First-principles data

the aqueous oxidation of the Si-As bond of SiF3-AsH2 (a cluster model of arsenic-doped silicon) by HO2⁻ (3 further explicit waters, etchant at 1 mol/L, multistep oxidation) was studied in ωB97M-V/SMD//B3LYP-D4 (remark: this method missed its lab check; no saddle was found, so a constrained structure stands in for it), where its ΔE_elec of TS1 (Si-O formation) vs. separated reactants equals -22.3 kJ mol⁻¹.
Within ωB97M-V/SMD//B3LYP-D4, rupture of the Hf-O bond in Hf(OH)3-OTi(OH)3, a doped or mixed HfO2 cluster model, by H3PO4 (aq) (3 further explicit waters, etchant at 1 mol/L, a path on which the metal first binds the new group) (remark: this method missed its lab check; includes the metal's uptake of water; the metal may hold too few waters; forms with a further bridge, which can be much lower, were left out) is found to have a ΔE_elec of TS1 (Hf-O formation) vs. separated reactants of -149.5 kJ mol⁻¹, a relative electronic energy of TS2 (H transfer, separated reactants as zero) of -149.6 kJ mol⁻¹, a relative electronic energy of intermediate 2 with the bond uncleaved and a new ligand other than water at the metal center (separated reactants = 0) of -194.8 kJ mol⁻¹ and an electronic energy of TS3 (Hf-O bond cleavage) relative to the separated reactants of -142.3 kJ mol⁻¹.
HF cleavage of Si-C in SiF3-CF3(aq), a cluster model of a low-κ film as made or after plasma (3 further explicit waters, etchant at 1 mol/L, associative path) was studied in ωB97M-V/SMD//B3LYP-D4 (remark: this method missed its lab check; no saddle was found, so a constrained structure stands in for it), where its electronic energy ΔE of transition state 1 (2 hydrogen transfers and Si–F bond formation) referenced to the free reactants equals -17.2 kJ mol⁻¹.
Within ωB97M-V/SMD//B3LYP-D4, Si-Ge cleavage by aqueous HF/HCl in a Si(GeH3)(OH)2-GeH3 cluster representing SiGe (3 further explicit waters, etchant at 1 mol/L, its parts already together, associative path) (remark: this method missed its lab check) is found to have an electronic energy of TS1 (Si–F bond formation and H transfer) relative to the separated reactants of -10.5 kJ mol⁻¹, a relative electronic energy of the first intermediate (adduct, separated reactants = 0) of -58.6 kJ mol⁻¹, a second-step (2 H transfers) transition-state electronic energy relative to the reactants at infinite separation of -14.5 kJ mol⁻¹, an electronic energy of the second intermediate (adduct) relative to the isolated reactants of -25.8 kJ mol⁻¹ and an electronic energy of TS3 (Si-Ge bond cleavage) relative to the separated reactants of -9.2 kJ mol⁻¹.
Hf–O bond cleavage in Hf(OH)3-OHf(OH)3 (HfO2 cluster model) by HF2⁻ and NH4⁺ in aqueous solution (3 further explicit waters, etchant at 1 mol/L, its parts already together, a path on which the metal first binds the new group) was studied in ωB97M-V/SMD//B3LYP-D4 (remark: this method missed its lab check; no saddle was found, so a constrained structure stands in for it; includes the metal's uptake of water; the metal may hold too few waters; forms with a further bridge, which can be much lower, were left out), where its ΔE_elec of TS1 (Hf-F formation) vs. separated reactants equals -165.7 kJ mol⁻¹.
Within ωB97M-V/SMD//B3LYP-D4, the aqueous cleavage of the Ge-O bond of GeH(GeH3)2-OH (a cluster model of germanium) by acid hydrolysis with H3O⁺ (3 further explicit waters, etchant at 1 mol/L, associative path) (remark: this method missed its lab check; no saddle was found, so a constrained structure stands in for it) is found to have a ΔE_elec of TS1 (Ge-O formation) vs. separated reactants of -35.7 kJ mol⁻¹ and a ΔE(TS2, Ge–O cleavage) relative to separated reactants of -37.0 kJ mol⁻¹.
F⁻ attack on Si(SiH3)3–H (molecular model of silicon) in water with rupture of the Si–H bond (no further explicit waters, etchant at 1 mol/L, associative path) was studied in ωB97M-V/SMD//B3LYP-D4 (remark: this method missed its lab check; the vibrations don't confirm a saddle; with so few waters the separated reactants lie too high, so the etchant seems too reactive), where its ΔE_elec of TS1 (Si-F formation) vs. separated reactants equals -22.6 kJ mol⁻¹.